We ran r2SCAN on neutral V$_\text{Ti}$ in Ti$_{3}$Si (P4$_{2}$/n, tetragonal) (8g site at (0.03, 0.57, 0.25), under Ti-rich conditions) and found that its unrelaxed formation energy is 3.09 eV and its change of net moment is 2.2 μB.